Relaxed structures from a DFT study of these cases:
- the reaction Pb* + F* + HCOOH(g) → Pb(HCOO)* + HF(g) at a top Pb atom (originally bonded to 7 F) on β-PbF2(111)
- the reaction Pb(HCOO)* + F* → Pb vacancy + PbF(HCOO)(g) at a top Pb atom (originally bonded to 7 F) on β-PbF2(111)
- the reaction Pb* + 2 F* → Pb vacancy + PbF2(g) at a top Pb atom (originally bonded to 7 F) on β-PbF2(111)
- the reaction Pb* + 2 F* + HCOOH(g) → Pb vacancy + PbF(HCOO)(g) + HF(g) at a top Pb atom (originally bonded to 7 F) on β-PbF2(111)
- the etch reaction PbF2(s) + HCOOH(g) → PbF(HCOO)(g) + HF(g) of bulk PbF2 (Fm-3m)
- a top Pb atom (originally bonded to 7 F) carrying 1 HCOO (the surface has 1 F fewer) on β-PbF2(111)

They can include metastable forms and reference structures, such as a clean host or a free molecule. Learned potentials proposed many of the starting structures, and made any amorphous part.

A slab (1 C, 53 F, 1 H, 2 O and 27 Pb atoms), relaxed in r2SCAN+rVV10 with the first 18 atoms held:
84
Lattice="12.4969 0 0 6.2484 10.8226 0 0 0 27.5" pbc="T T F"
F 4.166 0.001 6.001
F 8.331 0.001 6
F 12.496 0.004 6
F 2.083 3.609 6.001
F 6.249 3.609 6
F 10.413 3.61 6.001
F 4.167 7.217 6
F 8.331 7.219 6
F 12.497 7.216 6.001
Pb 4.162 2.405 6.655
Pb 8.329 2.406 6.654
Pb 12.493 2.402 6.655
Pb 6.244 6.012 6.654
Pb 10.411 6.012 6.655
Pb 14.575 6.012 6.655
Pb 8.329 9.618 6.656
Pb 12.495 9.621 6.655
Pb 16.66 9.619 6.654
F 6.25 1.209 7.544
F 10.409 8.416 7.545
F 14.589 8.414 7.549
F 2.077 1.208 7.555
F 10.416 1.21 7.554
F 4.168 4.817 7.557
F 8.334 4.81 7.55
F 12.493 4.809 7.555
F 6.244 8.416 7.557
F 4.159 2.374 9.103
F 8.33 2.393 9.107
F 12.496 2.404 9.117
F 6.271 6 9.117
F 10.424 6.019 9.108
F 14.545 6.001 9.111
F 8.356 9.64 9.104
F 12.483 9.628 9.086
F 16.655 9.656 9.11
Pb 2.084 1.203 10.021
Pb 6.245 1.202 10.001
Pb 10.411 1.203 10.026
Pb 4.169 4.827 10.03
Pb 8.325 4.814 10.026
Pb 12.493 4.812 10.027
Pb 6.235 8.406 10.03
Pb 10.412 8.422 10.003
Pb 14.59 8.411 10.007
F 16.654 7.22 10.669
F 4.157 0.003 10.949
F 8.338 0.017 10.945
F 6.263 3.584 10.894
F 8.359 7.216 10.896
F 12.486 7.2 10.945
F 10.398 3.617 10.975
F 14.578 3.614 10.963
F 18.737 10.82 10.963
F 2.071 1.208 12.521
F 6.238 1.241 12.505
F 10.42 1.206 12.522
F 4.219 4.802 12.51
F 12.5 4.805 12.522
F 8.239 4.864 12.509
F 6.279 8.374 12.511
F 10.375 8.405 12.506
F 14.533 8.445 12.496
Pb 4.147 0.01 13.397
Pb 6.254 3.535 13.374
Pb 2.089 3.616 13.394
Pb 10.424 3.599 13.397
Pb 8.397 7.244 13.375
Pb 12.5 7.223 13.388
Pb 6.247 10.813 13.394
Pb 14.571 10.814 13.387
Pb 16.597 7.256 13.468
F 8.315 2.409 14.023
F 12.491 2.408 14.019
F 10.402 6.026 14.024
F 14.574 6.049 14.032
F 12.477 9.632 14.018
F 16.627 9.606 14.03
F 4.174 2.392 14.066
F 8.345 9.62 14.065
O 6.381 5.932 14.727
C 5.781 6.282 15.792
O 4.709 6.914 15.842
H 6.253 6 16.753

A slab (1 C, 53 F, 1 H, 2 O and 27 Pb atoms), relaxed in r2SCAN+rVV10 with the first 18 atoms held:
84
Lattice="12.4969 0 0 6.2484 10.8226 0 0 0 27.5" pbc="T T F"
F 4.166 0.001 6.001
F 8.331 0.001 6
F 12.496 0.004 6
F 2.083 3.609 6.001
F 6.249 3.609 6
F 10.413 3.61 6.001
F 4.167 7.217 6
F 8.331 7.219 6
F 12.497 7.216 6.001
Pb 4.162 2.405 6.655
Pb 8.329 2.406 6.654
Pb 12.493 2.402 6.655
Pb 6.244 6.012 6.654
Pb 10.411 6.012 6.655
Pb 14.575 6.012 6.655
Pb 8.329 9.618 6.656
Pb 12.495 9.621 6.655
Pb 16.66 9.619 6.654
F 2.078 1.201 7.545
F 6.256 1.199 7.549
F 4.168 4.817 7.544
F 10.41 1.201 7.557
F 8.334 4.817 7.554
F 12.492 4.815 7.554
F 6.251 8.419 7.55
F 10.409 8.415 7.554
F 14.581 8.425 7.558
F 4.149 2.413 9.086
F 8.323 2.441 9.11
F 12.52 2.424 9.103
F 6.249 6 9.107
F 10.416 6.012 9.117
F 14.574 5.981 9.103
F 8.342 9.626 9.108
F 12.462 9.609 9.111
F 16.685 9.608 9.117
Pb 2.082 1.206 10.003
Pb 6.259 1.197 10.007
Pb 10.401 1.191 10.03
Pb 4.161 4.81 10.002
Pb 8.327 4.811 10.025
Pb 12.497 4.81 10.022
Pb 6.242 8.421 10.026
Pb 10.411 8.42 10.026
Pb 14.583 8.435 10.03
F 8.322 0.005 10.671
F 6.255 3.625 10.945
F 14.573 3.61 10.949
F 4.18 7.191 10.894
F 6.275 10.821 10.896
F 10.401 10.808 10.945
F 10.407 3.606 10.963
F 8.317 7.224 10.974
F 12.495 7.221 10.963
F 2.041 1.192 12.507
F 6.201 1.229 12.495
F 10.448 1.16 12.51
F 4.155 4.849 12.506
F 8.335 4.811 12.522
F 12.487 4.816 12.521
F 10.416 8.413 12.522
F 14.635 8.41 12.51
F 6.159 8.468 12.509
Pb 0.066 0.032 13.375
Pb 4.17 0.009 13.388
Pb 6.242 3.601 13.387
Pb 10.411 3.597 13.394
Pb 14.563 3.617 13.397
Pb 4.171 7.143 13.374
Pb 8.34 7.209 13.396
Pb 12.503 7.221 13.394
Pb 8.265 0.038 13.467
F 4.144 2.417 14.017
F 8.297 2.391 14.029
F 6.231 6.015 14.025
F 10.409 6.016 14.018
F 8.319 9.633 14.024
F 12.492 9.657 14.03
F 12.511 2.403 14.067
F 14.588 6.001 14.066
O 16.793 9.54 14.727
C 16.191 9.887 15.792
O 15.116 10.514 15.841
H 16.663 9.606 16.752

A slab (1 C, 53 F, 1 H, 2 O and 27 Pb atoms), relaxed in r2SCAN+rVV10 with the first 18 atoms held:
84
Lattice="12.4969 0 0 6.2484 10.8226 0 0 0 27.5" pbc="T T F"
F 4.166 0.001 6.001
F 8.331 0.001 6
F 12.496 0.004 6
F 2.083 3.609 6.001
F 6.249 3.609 6
F 10.413 3.61 6.001
F 4.167 7.217 6
F 8.331 7.219 6
F 12.497 7.216 6.001
Pb 4.162 2.405 6.655
Pb 8.329 2.406 6.654
Pb 12.493 2.402 6.655
Pb 6.244 6.012 6.654
Pb 10.411 6.012 6.655
Pb 14.575 6.012 6.655
Pb 8.329 9.618 6.656
Pb 12.495 9.621 6.655
Pb 16.66 9.619 6.654
F 6.25 1.209 7.544
F 10.409 8.415 7.545
F 14.588 8.414 7.549
F 2.078 1.208 7.555
F 10.416 1.21 7.554
F 4.168 4.817 7.557
F 8.334 4.81 7.551
F 12.493 4.809 7.554
F 6.244 8.416 7.557
F 4.159 2.374 9.103
F 8.33 2.393 9.107
F 12.497 2.404 9.116
F 6.271 6 9.117
F 10.424 6.019 9.108
F 14.545 6.001 9.111
F 8.356 9.64 9.103
F 12.483 9.628 9.085
F 16.655 9.656 9.11
Pb 2.083 1.203 10.021
Pb 6.245 1.202 10.002
Pb 10.411 1.203 10.026
Pb 4.169 4.827 10.029
Pb 8.325 4.814 10.026
Pb 12.494 4.812 10.026
Pb 6.235 8.406 10.03
Pb 10.412 8.421 10.002
Pb 14.59 8.411 10.007
F 16.654 7.22 10.667
F 4.157 0.003 10.949
F 8.338 0.017 10.945
F 6.262 3.583 10.895
F 8.359 7.215 10.895
F 12.485 7.199 10.945
F 10.398 3.617 10.974
F 14.578 3.614 10.962
F 18.737 10.82 10.962
F 2.071 1.208 12.521
F 6.238 1.242 12.505
F 10.419 1.206 12.521
F 4.219 4.802 12.511
F 12.499 4.804 12.522
F 8.237 4.866 12.508
F 6.28 8.377 12.511
F 10.375 8.406 12.506
F 14.532 8.445 12.495
Pb 4.147 0.009 13.397
Pb 6.253 3.535 13.374
Pb 2.089 3.615 13.394
Pb 10.425 3.598 13.396
Pb 8.398 7.243 13.375
Pb 12.5 7.224 13.387
Pb 6.247 10.811 13.394
Pb 14.572 10.815 13.387
Pb 16.596 7.255 13.468
F 8.315 2.409 14.022
F 12.491 2.409 14.019
F 10.401 6.026 14.023
F 14.574 6.049 14.031
F 12.477 9.632 14.018
F 16.628 9.607 14.03
F 4.174 2.392 14.066
F 8.345 9.62 14.066
O 6.382 5.936 14.728
C 5.78 6.284 15.792
O 4.704 6.91 15.841
H 6.253 6.007 16.753

A slab (1 C, 53 F, 1 H, 2 O and 27 Pb atoms), relaxed in r2SCAN+rVV10 with the first 18 atoms held:
84
Lattice="12.4969 0 0 6.2484 10.8226 0 0 0 27.5" pbc="T T F"
F 4.166 0.001 6.001
F 8.331 0.001 6
F 12.496 0.004 6
F 2.083 3.609 6.001
F 6.249 3.609 6
F 10.413 3.61 6.001
F 4.167 7.217 6
F 8.331 7.219 6
F 12.497 7.216 6.001
Pb 4.162 2.405 6.655
Pb 8.329 2.406 6.654
Pb 12.493 2.402 6.655
Pb 6.244 6.012 6.654
Pb 10.411 6.012 6.655
Pb 14.575 6.012 6.655
Pb 8.329 9.618 6.656
Pb 12.495 9.621 6.655
Pb 16.66 9.619 6.654
F 6.252 1.203 7.537
F 12.493 4.812 7.548
F 2.076 1.213 7.552
F 10.416 1.209 7.558
F 4.161 4.818 7.552
F 8.337 4.81 7.561
F 6.244 8.417 7.613
F 10.416 8.412 7.559
F 14.582 8.412 7.555
F 4.209 2.374 9.075
F 8.292 2.383 9.076
F 12.493 2.423 9.089
F 6.265 5.971 9.132
F 10.419 6.011 9.092
F 14.541 5.996 9.098
F 8.389 9.653 9.12
F 12.491 9.668 9.071
F 16.623 9.653 9.12
Pb 2.094 1.193 9.998
Pb 6.256 1.198 9.952
Pb 10.392 1.183 10.002
Pb 4.18 4.819 10.013
Pb 8.313 4.813 10.013
Pb 12.491 4.81 9.999
Pb 10.403 8.433 10.011
Pb 14.594 8.434 9.994
Pb 6.227 8.392 10.251
F 16.508 7.126 10.704
F 12.501 0.264 10.843
F 8.562 7.086 10.875
F 4.229 0.025 11.006
F 8.265 0.039 10.995
F 6.275 3.537 10.998
F 10.413 3.605 10.989
F 14.532 3.625 10.954
F 12.493 7.197 10.978
F 17.252 9.276 12.106
F 6.257 6.733 12.167
F 7.719 9.268 12.197
F 2.074 1.214 12.535
F 10.442 1.186 12.547
F 4.141 4.703 12.5
F 12.48 4.824 12.53
F 14.588 8.408 12.525
F 6.135 1.261 12.568
F 8.337 4.857 12.563
F 10.377 8.388 12.56
Pb 12.487 0.057 13.191
Pb 8.345 7.2 13.229
Pb 16.617 7.289 13.246
Pb 4.217 0.045 13.333
Pb 6.212 3.527 13.329
Pb 10.416 3.623 13.382
Pb 14.558 3.642 13.377
Pb 12.486 7.177 13.384
Pb 14.614 10.779 13.377
F 8.221 2.34 13.903
F 12.492 9.753 13.914
F 12.48 2.436 13.961
F 10.435 5.998 13.99
F 14.511 5.984 14.02
F 4.246 2.34 14.076
O 5.896 8.411 14.994
O 16.354 9.323 15.022
C 17.458 9.032 15.559
H 17.61 9.353 16.609

A molecule (1 C, 1 F, 1 H, 2 O and 1 Pb atoms), relaxed in r2SCAN+rVV10:
6
pbc="F F F"
Pb 1.283 -0.441 1.164
F 1.437 1.594 1.227
O 0.486 -0.362 -1.039
C -0.7 -0.285 -0.616
O -0.99 -0.302 0.612
H -1.516 -0.203 -1.348
